SrPbTi2O6 in P4mm, no. 99
functional: PBEsol
remark: doubtful
orientationally averaged effective hole mass (harmonic average): 1.472 m0

Cs2NaYCl6 in Fm-3m, at 0.5 GPa
functional: revPBE
remark: doubtful
orientationally averaged effective hole mass (harmonic average): 1.819 m0

GaSe, sheet, keeping the GaTe lattice
functional: PBE
remark: doubtful
orientationally averaged effective hole mass (harmonic average): 1.582 m0

Ti2N2O in Cmc2_1, no. 36, under uniaxial strain of +2% in the [100] direction, other dimensions fixed
functional: PBEsol
remark: doubtful
orientationally averaged effective hole mass (harmonic average): 1.804 m0